Relaxed structures from a DFT study of Ni on Si's site at the C core of the 90° Shockley partial in SiC (F-43m)

They can include metastable forms and reference structures, such as a clean host or a free molecule. Learned potentials proposed many of the starting structures, and made any amorphous part.

The defect in the dipole's cell (C288NiSi287), relaxed in r2SCAN:
576
Lattice="15.0888 -15.1411 0.0158 16.9147 15.1411 -0.0209 0 0 12.3218" pbc="T T T"
Si 17.458 -12.284 0.011
C 12.054 -10.414 0.011
Si 13.838 -9.778 0.01
C 8.443 -7.881 0.018
C 13.826 -7.882 0.007
Si 15.612 -7.253 0.006
C 15.65 -5.363 0.005
C 20.933 -5.378 0.006
Si 22.705 -4.778 0.017
Si 6.601 -4.694 0.011
Si 17.438 -4.733 0.003
C 22.754 -2.889 0.031
C 6.524 -2.803 0.006
C 12.197 -2.824 0.001
C 17.543 -2.843 0.002
Si 2.872 -2.195 0.01
Si 14.036 -2.198 0.003
C 2.613 -0.307 0.032
C 14.292 -0.315 0.004
Si 0.808 0.322 0.003
Si 6.049 0.362 0.016
C 16.276 2.211 -0.001
C 27.264 2.158 0.009
Si 18.077 2.844 -0.001
Si 29.042 2.83 -0.005
Si 12.824 2.897 -0.001
C 18.153 4.735 0.002
C 23.547 4.685 0.033
C 12.867 4.762 0.002
Si 25.351 5.332 0.008
Si 14.629 5.377 0
Si 19.948 5.358 0.008
C 9.339 7.244 -0.009
C 14.636 7.254 0
C 19.966 7.255 0.003
Si 11.1 7.859 0.005
Si 16.4 7.888 -0.003
Si 21.756 7.889 0.008
C 11.072 9.73 0.024
C 16.362 9.775 -0.009
C 21.731 9.79 -0.004
Si 12.82 10.357 -0.01
Si 18.126 10.41 -0.01
C 18.028 12.299 -0.018
Si 10.913 0.5 0.138
Si 23.534 2.76 0.077
Si 24.519 -2.302 0.173
C 25.073 -0.487 0.649
Si 8.812 0.505 1.165
C 26.598 -0.491 1.33
C 9.411 -2.732 1.449
C 13.05 -12.935 1.547
C 14.738 -10.406 1.549
C 20.031 -10.366 1.53
Si 16.507 -9.771 1.547
C 11.132 -7.886 1.548
C 16.493 -7.884 1.545
C 21.778 -7.881 1.536
Si 12.932 -7.253 1.548
Si 23.548 -7.291 1.545
Si 18.264 -7.25 1.544
C 12.969 -5.352 1.548
C 18.296 -5.368 1.544
C 7.551 -5.296 1.548
Si 20.071 -4.752 1.546
Si 9.369 -4.66 1.509
Si 14.776 -4.73 1.546
C 20.15 -2.867 1.545
C 14.882 -2.837 1.549
Si 11.34 -2.152 1.527
Si 16.699 -2.204 1.542
C 22.166 -0.376 1.503
C 16.929 -0.317 1.533
Si 18.749 0.313 1.51
Si 30.17 0.311 1.511
C 3.26 2.229 1.533
C 13.647 2.217 1.54
C 18.956 2.202 1.535
C 8.448 2.319 1.464
Si 15.424 2.849 1.541
Si 20.788 2.813 1.545
Si 4.982 2.904 1.516
Si 10.199 2.946 1.523
C 15.495 4.736 1.54
C 20.844 4.716 1.549
C 26.243 4.668 1.542
C 10.219 4.795 1.534
Si 6.698 5.403 1.506
Si 11.988 5.381 1.538
Si 17.274 5.369 1.541
C 11.987 7.246 1.543
C 17.291 7.26 1.538
Si 13.746 7.874 1.538
Si 19.07 7.893 1.54
C 13.71 9.751 1.535
C 19.04 9.788 1.534
Si 15.459 10.395 1.528
Si 20.82 10.432 1.534
C 15.362 12.281 1.514
Si 17.104 12.931 1.518
C 16.883 14.822 1.517
Si 14.813 -12.295 1.55
Si 11.132 -9.803 1.554
Si 7.545 -7.229 1.561
C 23.543 -5.442 1.552
Si 25.291 -4.832 1.612
C 3.823 -2.812 1.554
Si 21.923 -2.268 1.56
Si 26.961 -2.33 1.553
Si 5.609 -2.144 1.568
C 5.335 -0.257 1.613
C 11.756 -0.301 1.589
Si 3.479 0.344 1.563
Si 13.499 0.327 1.56
Si 26.267 2.729 1.558
Si 22.652 5.332 1.573
C 22.667 7.255 1.551
C 25.261 -2.99 1.714
C 24.378 2.114 1.667
Si 23.914 0.24 1.89
C 9.091 -0.277 2.893
Si 8.601 -2.104 3.021
C 29.278 -0.337 3.013
Si 21.337 0.272 3.032
Si 27.405 0.263 2.969
Si 7.577 2.947 3.013
C 7.58 4.801 3.04
C 15.714 -12.926 3.089
Si 17.464 -12.286 3.092
C 12.051 -10.422 3.09
C 17.395 -10.402 3.087
Si 13.835 -9.782 3.088
Si 19.15 -9.76 3.08
C 8.443 -7.883 3.098
C 13.825 -7.887 3.087
C 19.133 -7.888 3.082
Si 15.61 -7.256 3.085
Si 20.897 -7.274 3.079
Si 10.238 -7.23 3.085
C 15.649 -5.366 3.085
C 20.906 -5.416 3.084
C 10.259 -5.302 3.072
Si 22.672 -4.845 3.088
Si 12.084 -4.704 3.088
Si 17.435 -4.735 3.084
Si 6.652 -4.636 3.094
C 22.675 -3.018 3.09
C 27.851 -2.907 3.093
C 12.167 -2.806 3.097
C 17.537 -2.847 3.083
C 6.646 -2.669 3.091
Si 2.864 -2.197 3.086
Si 14.027 -2.192 3.092
Si 19.327 -2.222 3.082
C 2.621 -0.307 3.086
C 14.294 -0.309 3.114
C 19.543 -0.333 3.064
Si 0.82 0.323 3.07
Si 10.863 0.345 3.091
Si 16.101 0.324 3.091
C 11.014 2.235 3.058
C 16.283 2.212 3.08
C 21.655 2.161 3.105
C 27.242 2.163 3.069
C 5.821 2.351 3.067
Si 18.083 2.843 3.079
Si 29.032 2.819 3.063
Si 12.789 2.852 3.073
C 12.847 4.731 3.076
C 18.157 4.737 3.08
C 23.545 4.685 3.135
Si 25.352 5.329 3.09
Si 9.343 5.398 3.07
Si 14.618 5.362 3.078
Si 19.954 5.362 3.087
C 14.629 7.243 3.077
C 9.339 7.252 3.076
C 19.976 7.267 3.081
Si 11.109 7.844 3.091
Si 16.395 7.883 3.076
Si 21.771 7.907 3.087
C 11.093 9.695 3.111
C 16.359 9.771 3.069
C 21.762 9.83 3.076
Si 12.828 10.355 3.084
Si 18.122 10.407 3.07
C 18.022 12.296 3.06
Si 14.464 12.915 3.051
Si 6.012 0.501 3.215
Si 23.529 2.762 3.195
Si 24.357 -2.35 3.266
C 23.839 -0.514 3.741
Si 8.104 0.509 4.25
C 22.303 -0.5 4.417
C 8.437 2.319 4.548
C 13.038 -12.939 4.624
Si 14.808 -12.301 4.628
C 14.735 -10.41 4.629
C 20.029 -10.364 4.629
Si 11.15 -9.782 4.631
Si 16.504 -9.774 4.627
C 11.141 -7.873 4.624
C 16.49 -7.887 4.626
C 21.779 -7.881 4.619
Si 18.261 -7.254 4.622
Si 23.549 -7.286 4.633
Si 7.544 -7.232 4.639
Si 12.938 -7.248 4.626
C 12.975 -5.352 4.623
C 18.291 -5.375 4.624
C 23.547 -5.431 4.638
C 7.55 -5.301 4.633
Si 20.064 -4.766 4.623
Si 9.366 -4.663 4.624
Si 14.779 -4.73 4.625
C 20.139 -2.891 4.624
C 3.805 -2.831 4.622
C 14.89 -2.841 4.627
C 9.403 -2.735 4.62
Si 21.911 -2.329 4.612
Si 26.962 -2.281 4.625
Si 16.703 -2.204 4.625
Si 5.574 -2.145 4.628
C 26.732 -0.386 4.551
C 16.939 -0.318 4.625
Si 3.416 0.335 4.646
Si 13.434 0.339 4.649
Si 18.741 0.317 4.61
Si 30.153 0.308 4.571
C 3.252 2.229 4.622
C 13.634 2.22 4.62
C 18.947 2.207 4.622
Si 15.42 2.847 4.618
Si 20.772 2.823 4.628
Si 26.339 2.804 4.643
Si 4.977 2.909 4.619
Si 10.193 2.899 4.596
C 15.491 4.735 4.619
C 20.838 4.723 4.632
C 26.279 4.71 4.625
C 10.215 4.763 4.604
Si 6.699 5.399 4.592
Si 11.985 5.362 4.618
Si 17.272 5.367 4.62
C 11.992 7.222 4.622
C 17.288 7.257 4.618
C 22.664 7.259 4.633
Si 13.748 7.863 4.618
Si 19.068 7.888 4.62
C 13.72 9.737 4.615
C 19.035 9.782 4.612
Si 15.462 10.395 4.609
Si 20.814 10.422 4.613
C 15.372 12.285 4.595
Si 17.11 12.932 4.599
C 16.888 14.824 4.584
Si 25.308 -4.837 4.67
C 25.283 -2.985 4.722
Si 11.296 -2.154 4.652
C 5.161 -0.283 4.681
C 11.574 -0.27 4.695
Si 22.646 5.341 4.655
C 24.557 2.138 4.75
Si 24.987 0.251 4.96
C 7.824 -0.285 5.96
Si 8.319 -2.138 6.093
C 19.637 -0.335 6.111
C 29.361 -0.342 6.126
Si 21.514 0.266 6.058
Si 27.566 0.254 6.085
C 21.688 2.161 6.145
C 5.872 2.256 6.144
Si 7.586 2.932 6.101
C 7.578 4.788 6.126
Si 9.344 5.382 6.144
C 18.029 12.299 6.144
Si 14.471 12.904 6.137
C 15.708 -12.926 6.171
Si 17.457 -12.285 6.172
C 12.054 -10.416 6.173
C 17.395 -10.397 6.168
Si 13.838 -9.778 6.171
Si 19.149 -9.742 6.162
C 8.443 -7.882 6.179
C 13.826 -7.883 6.168
C 19.139 -7.869 6.163
Si 15.612 -7.253 6.167
Si 20.909 -7.254 6.16
Si 10.242 -7.241 6.166
C 15.65 -5.362 6.168
C 20.933 -5.381 6.164
C 10.273 -5.328 6.152
Si 22.707 -4.789 6.178
Si 6.6 -4.694 6.172
Si 12.093 -4.715 6.163
Si 17.44 -4.733 6.166
C 22.762 -2.901 6.176
C 27.853 -2.924 6.154
C 6.524 -2.803 6.167
C 12.197 -2.824 6.162
C 17.548 -2.843 6.168
Si 2.873 -2.195 6.171
Si 14.036 -2.197 6.165
Si 19.349 -2.217 6.158
C 2.613 -0.308 6.193
C 14.293 -0.314 6.165
Si 0.809 0.322 6.165
Si 16.091 0.324 6.155
Si 6.049 0.361 6.177
C 16.276 2.212 6.16
C 27.268 2.152 6.171
C 11.07 2.344 6.152
Si 23.543 2.748 6.234
Si 18.077 2.845 6.159
Si 29.043 2.828 6.156
Si 12.823 2.896 6.16
C 18.152 4.735 6.163
C 23.55 4.677 6.197
C 12.867 4.761 6.162
Si 25.351 5.33 6.169
Si 14.628 5.377 6.161
Si 19.948 5.357 6.169
C 9.342 7.234 6.151
C 14.635 7.254 6.161
C 19.965 7.255 6.164
Si 11.111 7.833 6.163
Si 16.399 7.888 6.158
Si 21.755 7.889 6.169
C 11.096 9.679 6.176
C 16.362 9.775 6.152
C 21.73 9.79 6.157
Si 12.828 10.346 6.152
Si 18.126 10.41 6.152
Si 24.543 -2.36 6.331
Si 10.912 0.499 6.299
C 25.062 -0.525 6.769
Si 8.812 0.504 7.327
C 26.59 -0.51 7.478
C 9.41 -2.733 7.61
C 8.447 2.317 7.626
C 13.052 -12.936 7.709
Si 14.814 -12.295 7.712
C 14.74 -10.405 7.71
C 20.031 -10.366 7.69
Si 11.132 -9.805 7.714
Si 16.508 -9.769 7.708
C 11.131 -7.887 7.709
C 16.496 -7.882 7.707
C 21.778 -7.883 7.696
Si 12.932 -7.253 7.709
Si 23.549 -7.3 7.704
Si 7.545 -7.231 7.721
Si 18.268 -7.247 7.704
C 23.552 -5.457 7.706
C 12.97 -5.352 7.709
C 18.304 -5.364 7.706
C 7.55 -5.297 7.709
Si 9.368 -4.661 7.669
Si 14.777 -4.729 7.708
Si 20.082 -4.748 7.706
C 20.172 -2.864 7.711
C 3.823 -2.812 7.716
C 14.884 -2.836 7.71
Si 26.951 -2.358 7.704
Si 21.957 -2.251 7.702
Si 11.339 -2.152 7.688
Si 16.702 -2.203 7.704
Si 5.609 -2.144 7.729
C 22.172 -0.369 7.666
C 16.936 -0.317 7.69
Si 3.479 0.344 7.725
Si 13.499 0.328 7.721
Si 18.759 0.313 7.665
Si 30.17 0.31 7.673
C 3.26 2.229 7.694
C 13.646 2.218 7.702
C 18.959 2.201 7.694
Si 26.272 2.722 7.717
Si 20.792 2.808 7.701
Si 4.981 2.904 7.677
Si 10.199 2.944 7.684
Si 15.423 2.85 7.702
C 15.494 4.737 7.702
C 20.845 4.711 7.707
C 26.242 4.663 7.703
C 10.219 4.792 7.697
Si 22.653 5.328 7.733
Si 6.697 5.401 7.667
Si 11.989 5.376 7.702
Si 17.273 5.369 7.702
C 11.99 7.236 7.71
C 17.289 7.26 7.7
C 22.667 7.252 7.712
Si 13.746 7.871 7.702
Si 19.069 7.893 7.701
C 13.713 9.748 7.702
C 19.04 9.788 7.695
Si 15.46 10.395 7.692
Si 20.82 10.432 7.696
C 15.37 12.28 7.68
Si 17.107 12.93 7.682
C 16.884 14.822 7.68
Si 25.312 -4.873 7.75
C 25.291 -3.086 7.821
C 5.335 -0.257 7.774
C 11.756 -0.3 7.75
C 24.385 2.087 7.834
Si 23.921 0.197 8.037
C 9.091 -0.277 9.054
Si 27.392 0.263 9.122
C 17.398 -10.398 9.248
Si 13.836 -9.781 9.249
Si 19.154 -9.755 9.241
C 13.827 -7.886 9.248
C 19.142 -7.878 9.243
Si 15.612 -7.255 9.246
Si 20.91 -7.261 9.238
Si 10.238 -7.231 9.246
C 15.652 -5.365 9.246
C 20.931 -5.391 9.243
C 10.258 -5.303 9.232
Si 22.716 -4.818 9.238
Si 12.083 -4.704 9.248
Si 17.44 -4.733 9.245
C 22.717 -2.967 9.249
C 17.545 -2.845 9.244
Si 2.865 -2.197 9.249
Si 19.339 -2.222 9.246
Si 8.601 -2.104 9.182
C 2.622 -0.306 9.248
C 19.542 -0.333 9.225
C 29.271 -0.336 9.173
Si 0.821 0.324 9.231
Si 16.102 0.324 9.249
Si 21.328 0.274 9.196
C 11.014 2.236 9.22
C 16.284 2.212 9.24
C 27.243 2.163 9.229
C 5.821 2.352 9.229
Si 18.084 2.842 9.238
Si 29.033 2.819 9.223
Si 7.577 2.947 9.175
Si 12.789 2.853 9.236
C 12.846 4.732 9.242
C 18.158 4.736 9.24
C 7.579 4.801 9.202
Si 9.343 5.398 9.232
Si 14.617 5.362 9.241
Si 19.955 5.36 9.246
C 9.339 7.25 9.239
C 14.628 7.244 9.242
C 19.976 7.266 9.241
Si 16.395 7.883 9.239
Si 21.771 7.906 9.247
C 16.359 9.77 9.234
C 21.762 9.83 9.236
Si 12.823 10.355 9.247
Si 18.122 10.407 9.233
C 18.023 12.296 9.224
Si 14.461 12.915 9.21
C 15.715 -12.925 9.25
Si 17.465 -12.284 9.253
C 12.051 -10.422 9.251
C 8.443 -7.885 9.258
Si 6.652 -4.637 9.255
C 27.847 -2.906 9.254
C 12.166 -2.806 9.258
C 6.646 -2.669 9.253
Si 14.027 -2.191 9.252
Ni 24.438 -2.165 9.34
C 14.296 -0.308 9.273
Si 10.863 0.346 9.252
C 21.654 2.159 9.267
C 23.545 4.678 9.293
Si 25.351 5.327 9.25
Si 11.109 7.842 9.257
C 11.093 9.689 9.277
Si 6.012 0.501 9.376
Si 23.529 2.751 9.356
C 23.722 -0.537 10.109
Si 8.105 0.51 10.411
C 22.251 -0.469 10.634
C 26.71 -0.371 10.709
Si 30.15 0.31 10.729
C 8.437 2.32 10.709
C 16.886 14.825 10.744
C 13.037 -12.938 10.785
Si 14.808 -12.3 10.789
C 14.736 -10.408 10.79
C 20.031 -10.361 10.79
Si 11.15 -9.781 10.792
Si 16.506 -9.772 10.788
C 11.141 -7.873 10.785
C 16.493 -7.885 10.787
C 21.781 -7.876 10.78
Si 18.265 -7.251 10.783
Si 23.549 -7.28 10.792
Si 7.544 -7.232 10.799
Si 12.938 -7.248 10.786
C 12.975 -5.352 10.783
C 18.298 -5.372 10.784
C 23.544 -5.423 10.797
C 7.55 -5.301 10.794
Si 20.074 -4.759 10.784
Si 25.286 -4.805 10.803
Si 9.366 -4.663 10.784
Si 14.78 -4.729 10.785
C 20.155 -2.89 10.786
C 3.806 -2.831 10.784
C 14.889 -2.841 10.785
C 9.403 -2.735 10.78
Si 21.936 -2.306 10.781
Si 26.941 -2.256 10.758
Si 11.296 -2.154 10.812
Si 16.702 -2.204 10.784
Si 5.574 -2.145 10.789
C 5.162 -0.282 10.843
C 16.936 -0.318 10.785
Si 3.417 0.336 10.807
Si 13.435 0.339 10.809
Si 18.735 0.317 10.772
C 3.253 2.23 10.783
C 13.635 2.22 10.781
C 18.945 2.207 10.783
Si 15.421 2.846 10.779
Si 20.77 2.824 10.791
Si 26.338 2.807 10.801
Si 4.978 2.911 10.78
Si 10.193 2.9 10.758
C 15.493 4.734 10.781
C 20.838 4.723 10.792
C 26.278 4.711 10.786
C 10.215 4.766 10.767
Si 22.646 5.341 10.813
Si 6.7 5.403 10.752
Si 11.984 5.368 10.784
Si 17.273 5.366 10.78
C 11.987 7.233 10.793
C 17.289 7.256 10.779
C 22.664 7.259 10.792
Si 13.747 7.866 10.782
Si 19.069 7.888 10.78
C 13.715 9.741 10.781
C 19.036 9.781 10.773
Si 15.46 10.396 10.771
Si 20.814 10.422 10.774
C 15.365 12.287 10.758
Si 17.106 12.932 10.76
C 25.251 -2.951 10.905
C 11.575 -0.27 10.855
C 24.552 2.145 10.911
Si 24.977 0.265 11.182
C 7.824 -0.284 12.121
Si 21.473 0.274 12.243
Si 27.563 0.263 12.246
C 15.708 -12.926 12.332
C 17.396 -10.396 12.329
Si 19.149 -9.741 12.323
C 19.14 -7.867 12.324
Si 20.91 -7.251 12.322
Si 10.242 -7.24 12.326
C 10.273 -5.328 12.312
Si 12.093 -4.715 12.324
C 27.823 -2.914 12.313
Si 19.343 -2.219 12.318
Si 8.32 -2.138 12.254
C 19.614 -0.333 12.281
C 29.355 -0.339 12.284
Si 16.09 0.323 12.316
C 21.679 2.168 12.314
C 5.873 2.257 12.305
C 11.071 2.345 12.313
Si 7.587 2.935 12.262
C 7.579 4.791 12.287
Si 9.344 5.388 12.305
Si 14.459 12.909 12.292
